Calculations on Mo(PF3)6(g) + 4 Si2Cl6(g) → MoSi2(s) + 6 SiCl4(g) + 6 PF3(g) with rev-vdW-DF2 (remark: this method missed its lab check, putting depositions too far uphill) yield an electronic energy change of the reaction, ΔE of 1.29 eV, a Gibbs free energy of reaction at 200 °C and 1 bar partial pressure of each gas of -4.18 eV, a Gibbs free energy of reaction at 300 °C and 1 bar partial pressure of each gas of -5.20 eV and a Gibbs free energy of reaction at 400 °C and 1 bar partial pressure of each gas of -6.19 eV. With r2SCAN ΔSCF, we obtain for a Ga atom (neighbours O at 1.82, 1.85 and 1.87 Å; H at 1.54 Å; nearest metal Ga at 3.08 Å; 1.54 Å from the defect) at an O vacancy holding one H (charge +1; as H on metal; the missing O was bonded to 3 Ga; nearest metals Ga at 1.8 Å, Ga at 2.1 Å, Ga at 2.4 Å, Ga at 3.2 Å and Ga at 3.5 Å) in amorphous Ga2O3 (remark: not checked against measurements; a learned potential made the glass; without the cell's charged background, about 0.2 eV higher per unit of positive charge) a Ga 2p chemical shift in binding energy, referenced to the average of all Ga sites in the defect-free film of 0.02 eV. Calculations on a Zn atom (bonded to 4 O; 3.88 Å from the defect) at an O vacancy holding one H (charge +1; as H on metal; the missing O was bonded to 3 In and 1 Zn; nearest metals In at 2.0 Å, In at 2.3 Å, Zn at 2.6 Å, In at 2.7 Å and In at 3.6 Å) in amorphous In-Zn mixed oxide with a molar In-to-Zn ratio of 1:3 with r2SCAN (remark: not checked against measurements; a learned potential made the glass; without the cell's charged background, about 0.2 eV higher per unit of positive charge; with the core hole its sign may differ) yield an initial-state Zn 1s core-level binding energy shift relative to the Zn average in the defect-free film of -0.09 eV and an initial-state zinc 1s core-electron binding energy minus that of the same atom without the defect of 0.05 eV. Calculations on the reaction B(C2H5)2* → BH(C2H5)* + C2H4(g) (β-hydride elimination; the group's β H atom goes to the B atom that bore the alkyl) at the two atoms of one dimer (Ge-B(C2H5)2 and Ge-H) on otherwise H-covered Si(001)-2×1, with its top layer of Ge (calculated in a cell of 2.36 square nanometers) with r2SCAN+rVV10 yield a d(H–B) of the new bond in the product of 1.20 Å. Calculations on the magnesium–hafnium complex (Mg_In–Hf_In) in bixbyite indium oxide (charge +1, spin 1/2, on the In site with 6 O at a mean 2.18 Å and the In site with 6 O at a mean 2.19 Å, about C1 symmetry, nucleus: O with 4 In at 2.13 to 2.32 Å, 2.66 Å from the atom with the most spin) with r2SCAN on HSE06 geometries yield a nuclear quadrupole coupling constant of ¹⁷O of -2.09 MHz and a spin density integrated over the atom's Voronoi cell of 0.156 electrons. Calculations on a substrate-free layer, 1.1 nm thick, parallel to the (110) plane of cobalt (Co) [Fm-3m, cubic] (9 atomic layers thick, [001] transport direction, T = 300 K) with RPBE on rescaled PBEsol geometries (remark: not checked against measurements; a lower magnetic state may have been missed) yield a ballistic conductance per unit width at E − EF = -0.2 eV of 17.3 G₀/nm, a ballistic conductance per unit width at E − EF = -0.1 eV of 18.8 G₀/nm, a ballistic conductance per unit width at E − EF = +0.1 eV of 19.2 G₀/nm and a ballistic conductance per unit width at E − EF = +0.2 eV of 18.9 G₀/nm. With PBEsol ΔSCF on r2SCAN+rVV10 geometries, we obtain for a surface O atom (bonded to H and Hf, and to Hf of the adsorbate; donating an H bond to O; 0.9 Å below the adsorbate-free surface's top heavy atom) beside the adsorbed product of the step O-H* + O-Hf(NEtMe)3* → (O)2Hf(NEtMe)2* + HNEtMe (earlier: Hf(NEtMe)4 binds at O-H and loses NEtMe as HNEtMe) on amorphous HfO2 surface at a coverage of 6.7 OH per nm² (θ = 0.84 nm⁻²) (remark: its lab check passed, but had no case like this; one small patch, and a learned potential made the glass; the product may have lower forms) an O 1s core ionization energy (relative to the vacuum level of the surface with no adsorbate, calibrated using one experimental peak) of 536.21 eV and an O 1s relative binding energy (substrate line set to zero) of 1.70 eV. With PBEsol on r2SCAN geometries, we obtain for interstitial In in amorphous Ti47N33O20 (largest-void insertion with ionic relaxation, mean of the per-site values) (remark: the same calculation in r2SCAN missed its lab check; a learned potential made the glass; the glass settled further at some sites; a lower path may be missing; single hops understate the barrier to diffusion) a min Em (single hop) of 1.65 eV and an E_sol(TS) of the lowest-barrier hop, ref. bulk In of 2.86 eV. With r2SCAN+rVV10 with HSE06 band edges, we obtain for gallium-site tantalum (Ta_Ga) in ordered Ga0.5Al0.5Sb [P-4m2, tetragonal] (ordered alloy) (remark: such peaks were too low in GaN) a PL band maximum ħω_max for radiative capture of a CBM electron in charge state +1 of 0.73 eV. With r2SCAN-D4//ωB97X-D3(BJ) (ωB97X-V for some structures), we obtain for the product complex (PC) for the ligand exchange WH3(O)Cl(g) + SiH4(g) → WH4(O)(g) + SiH3Cl(g) (singlet state) (remark: not checked against measurements) a relative enthalpy at 298 K (vs. separated reactants) of 8.3 kJ/mol. With HSE06, we obtain for In on Ga's site in GaAl3P4 [P-43m] (an ordered alloy) a dNN(In–P) at q = 0 of 2.51 Å and an In displacement from the ideal lattice site, charge state 0 of 0.00 Å. Calculations on the substitutional Rh-F pair (both on Cu sites) in copper (Cu) [Fm-3m, cubic] (supercell of 108 sites, pair 2.93 Å apart on sites 2.53 Å apart, no host atom adjacent to both) with r2SCAN yield a d_min(F-Cu) of 2.17 Å and an offset Δr(F) from the lattice site of 0.44 Å. With G0W0@ωB97X-D3(BJ)//ωB97X-D3(BJ), we obtain for gaseous InMe2(NMe2) (name: (dimethylamido)dimethylindium) (remark: not checked against measurements) an ionization energy of occupied level 2, counted from the highest, degenerate levels grouped of 9.6 eV, an ionization energy of occupied level 3, counted from the highest, degenerate levels grouped of 10.0 eV, an ionization energy of occupied level 4, counted from the highest, degenerate levels grouped of 12.6 eV, an ionization energy of occupied level 5, counted from the highest, degenerate levels grouped of 12.7 eV, an ionization energy of occupied level 6, counted from the highest, degenerate levels grouped of 13.4 eV and an ionization energy of occupied level 7, counted from the highest, degenerate levels grouped of 13.8 eV. With PBEsol, we obtain for vanadium aluminum carbide (V2AlC) [P6_3/mmc, hexagonal] (MAX phase, shear on the (0001) plane in the [1-100] direction, all other stress components relaxed) (remark: the same calculation in r2SCAN missed its lab check) an ideal shear strength (ISS) taken as the first peak in true stress of 13.9 GPa. With r2SCAN, we obtain for aluminum-doped GaAs (F-43m) with a dopant concentration of 6.9×10²⁰ atoms/cm³ (3.12% of the gallium replaced) (periodic neutral impurities, r2SCAN lattice of the undoped host, spin-orbit coupling neglected) (remark: not checked against measurements) a doping-induced valence band edge shift (aligned at the host cores) of -0.015 eV, a Bloch character retained by the valence band edge of 100 %, an Al share of the VB edge of 0.4 %, a dopant-induced CB edge shift (host-core reference) of 0.029 eV, a CBM spectral weight of 98 % and an Al character of the CBM of 0.5 %. With HISS, we obtain for the platinum–bismuth complex (Pt_Si–Bi_Si) in c-silicon (total magnetic moment 1 μB for q = 0 and 0 μB for q = -1, metastable configuration at q = -1) (remark: the spin is unsure; such values missed their lab check) a vertical emission energy for radiative electron capture at charge state 0 of 0.27 eV, an optical ionization energy (vertical) for electron detrapping from charge -1 of 0.45 eV, an Eem^vert (h⁺ capture, initial q = -1) of 0.97 eV and an E_abs for hole photoemission to the valence band from q = 0 (vertical) of 1.15 eV. Calculations on the C vacancy near the interface of a SiO2 layer on 4H-SiC(1-100) (at a depth of 1.2 Å in the 4H-SiC from interface 2, site bound to 4 Si) with HISS (remark: one site in one model; the carrier is trapped on other atoms nearby; involves a charge that breaks a bond of the interface's own; the same calculation in HSE06 missed its lab check) yield a trap energy ET − EV for the 0/-2 transition, with EV of 4H-SiC of 3.19 eV. With collision-limit rate theory on ωB97M-V//ωB97X-D3(BJ), we obtain for the protolytic elimination of HCl from MoO(NH2)3Cl + NH3 to form MoO(NH2)4 in the gas phase (remark: this method missed its lab check on rates; no saddle was found, and the real rate may be far lower) an upper-bound log₁₀[k∞(100 °C)/(cm³ molec⁻¹ s⁻¹)] of -23.6, an upper-bound log₁₀[k∞(200 °C)/(cm³ molec⁻¹ s⁻¹)] of -20.6, an upper-bound log₁₀[k∞(300 °C)/(cm³ molec⁻¹ s⁻¹)] of -18.5 and an upper-bound log₁₀[k∞(400 °C)/(cm³ molec⁻¹ s⁻¹)] of -17.1. With HSE06 on r2SCAN geometries, we obtain for an O atom (bonded to 3 In and 1 Ga; 3.90 Å from the defect) at an O vacancy with one H 2.4 Å away (charge -1; as H on metal; the missing O was bonded to 1 In and 2 Zn; the metals nearest to the vacant site are Zn at 1.5 Å, Zn at 1.6 Å, In at 2.4 Å, Zn at 2.8 Å and Zn at 2.9 Å) in amorphous InGaZnO_x (In/Ga/Zn molar ratio 5/1/6) (remark: such values missed their lab check; a learned potential made the glass; it may ionize in a larger cell; metals trap two of the electrons, and in HSE06 such forms are almost never as stable as charge +1; the sign means little, as η is near 1) a ¹⁷O quadrupole coupling C_Q (eQV_zz/h) of 2.31 MHz. With HISS, we obtain for a vacancy of O next to a vacancy of O in alpha-Al2O3 [R-3c] (net spin 1 μB at charge -1 and 0 μB at charge -2) (remark: such values missed their lab check) an optical ionization energy (vertical) for electron detrapping from charge -2 of 2.39 eV and an Eem^vert (h⁺ capture, initial q = -2) of 7.06 eV. Calculations on Zn-on-Hf substitutional defect near the amorphous HfO2/amorphous In3GaZn2O8 heterointerface (z = 2.5 Å into a-HfO2 (z = 0 at interface 2), bonding neighbors: 7 O) with TASK (remark: one site in one model; shallow levels aren't counted; includes a wider rearrangement of the stack) yield a thermodynamically stable charge state with EF at the valence band maximum of amorphous In3GaZn2O8 of 0.00 e and a defect charge state with the Fermi level at the conduction band edge of amorphous In3GaZn2O8 of -2 e. With rev-vdW-DF2, we obtain for an isolated Ga impurity on an outermost-layer site of the (100) surface of ferromagnetic Ni a vertical offset of Ga above the highest atoms of the clean substrate of 0.20 Å, a Ga offset from the lattice site of 0.20 Å, a closest gallium–nickel contact distance of 2.48 Å, a Bader charge of the gallium atom of 0.30 e, a net change in the slab magnetic moment of -1.9 Bohr magnetons and a maximum host-atom displacement of 0.01 Å. With r2SCAN ΔSCF on r2SCAN+rVV10 geometries, we obtain for a C atom (bonded to 3 H and C, and to Ru of the surface) of intact adsorbed Mo(NtBu)2(NMe2)2 on adsorbate-free Ru (0001) facet (θ = 0.63 nm⁻²) (remark: its lab check passed, but had no case like this; partly dissociated, with a bond stretched by over 18%) a BE(C 1s) relative to the Fermi edge with single-line experimental calibration of 284.32 eV. With rev-vdW-DF2//r2SCAN+rVV10, we obtain for the reaction O-H* + SiH2I2 → O-SiH2I* + HI (first ligand exchange) on a-InGaZnO4 at a surface coverage of 6.9 OH/nm² (calculated in a cell of 1.16 square nanometers) (remark: r2SCAN+rVV10 missed its lab check on barriers; a higher saddle may lie on the way; one patch of a glass that a learned potential made; the saddle covers only part of the step) an Ea from an intermediate of 0.64 eV, a transition state energy ETS referenced to the non-interacting reactants of -0.40 eV, a reverse barrier from an intermediate of 1.35 eV and an overall kinetic barrier (largest E_later − E_earlier over all pairs of states, counting desorption) of 1.06 eV. Calculations on an In atom (with a share of the trapped electrons; neighbours O at 2.06, 2.11 and 2.18 Å; nearest metal Ga at 2.63 Å; 1.62 Å from the defect) at an O vacancy (charge 0; the missing O was bonded to 1 In, 1 Ga and 2 Zn; nearest metals In at 1.6 Å, Ga at 1.9 Å, Zn at 2.1 Å, Zn at 2.1 Å and Zn at 3.5 Å) in amorphous InGaZnO_x (In/Ga/Zn molar ratio 1/3/6) with r2SCAN (remark: such values missed their lab check, which had only other elements; a learned potential made the glass) yield an indium-115 quadrupolar coupling C_Q of -274 MHz and a η (EFG) of 0.84. Calculations on the H3O⁺-promoted hydrolysis of the Si–N bond of the Si3N4 model cluster Si(OH)3-NHSiH3 in water (6 extra explicit H2O, [etchant] = 1 M, associative pathway) with LC-ωPBE-D3(BJ)/SMD//B3LYP-D4 (remark: this method missed its lab check) yield a complexation free energy at 25 °C (reactant complex minus separated reactants) of 17.3 kJ/mol, a G_rel of the 1st TS (forming Si–O bond, 25 °C, zero at separated reactants) of 41.2 kJ/mol, a Gibbs energy of the addition intermediate at 25 °C measured from the isolated reactants of 17.8 kJ/mol, a ΔG(TS2, Si–N cleavage + H transfer) vs. separated reactants at 25 °C of 37.7 kJ/mol and a free energy of the product complex with respect to the isolated reactants at 25 °C of -35.9 kJ/mol. Calculations on an O atom (bonded to 1 Ga and 3 Zn; 3.63 Å from the defect) at interstitial H (charge -1; as a hydroxyl; nearest metals Ga at 2.4 Å, Zn at 2.5 Å, Zn at 2.5 Å, Zn at 2.7 Å and Zn at 2.7 Å) in amorphous Ga-Zn mixed oxide with a molar Ga-to-Zn ratio of 1:2 with HSE06 on r2SCAN geometries (remark: such values missed their lab check; a learned potential made the glass; metals trap two of the electrons, and in HSE06 such forms are almost never as stable as charge +1; includes a lasting rearrangement of the glass) yield a ¹⁷O quadrupole coupling C_Q (eQV_zz/h) of 3.56 MHz. Calculations on interfacial Ta at coincident Mo(110)/3C-SiC(111) (Si-terminated) (A = 0.84 nm² per solute, coincidence lattice of 6:5 surface meshes, azimuthal rotation 19.5°, SiC strained by 2.3% and 0.2%) with r2SCAN (remark: this method missed its lab check; an idealized interface, with no sites tried inside the SiC; includes a transfer of charge that parted faces wouldn't have) yield a change in Griffith work of interfacial separation per solute atom (Rice-Wang, negative if embrittling), solute on the SiC fracture surface of 2.02 eV and a solute-induced change in the work of separation per unit area, with the solute left on the SiC fracture surface of 0.38 J/m2. With HSE06 band edges on the r2SCAN+rVV10 line-up, we obtain for a shorted capacitor of wurtzite Al0.67Sc0.33N (0001) on Pt(111) and under W-ended WN(0001) (8 cation planes thick, ordered alloy with zigzag chains of the rarer cation, fcc Pt and NiAs-type WN strained to fit the film, abrupt single-domain model, polarized away from the top interface) (remark: this method missed its lab check) an electron SBH at the interface on the tail side of the polarization vector of 1.09 eV, an EC − EF at the interface that the polarisation points towards of 2.58 eV, an EF − EV at the interface that the polarisation points away from of 3.23 eV and an EF − EV at the interface that the polarisation points towards of 1.74 eV. With RPBE at r2SCAN's lattice, we obtain for N on O's site next to a vacancy of La in rhombohedral LaAlO3 [R-3c] (charge +1, C1 symmetry, local vibrational mode: the highest of 2 found about its light atoms) (remark: its lab check passed, but had no case like this) a harmonic wavenumber of 1012 cm^-1. Calculations on the dissociation of adsorbed IrF6 into adsorbed IrF5 and F on Si-precovered Ir(211) (3.7 Si atoms per nm²) (1.09 nm² of surface per periodic cell) with r2SCAN+rVV10//rev-vdW-DF2 (remark: the same calculation in rev-vdW-DF2 missed its lab check on clean surfaces' barriers; the clean surface was searched harder than the layer; the clean surface's value is doubtful; further bonds break past the saddle; it binds differently on the clean surface) yield a transition-state destabilisation relative to the clean surface, both energies referenced to the gas (positive = less stable) of -1.24 eV. Calculations on the product complex (PC) for the ligand exchange VCl4(g) + AlI3(g) → VCl3I(g) + AlClI2(g) (spin doublet) with ωB97M-V//ωB97X-D3(BJ) (remark: not checked against measurements) yield a relative enthalpy at 298 K (vs. separated reactants) of -57.2 kJ/mol.